## tetragonal GaMnNi₂ (I4/mmm)
r²SCAN, under hydrostatic pressure results
bulk modulus under hydrostatic pressure: 165 GPa

## orthorhombic dicobalt silicide (Co₂Si) (Pnma)
r²SCAN, under hydrostatic pressure results
bulk modulus under hydrostatic pressure: 231.6 GPa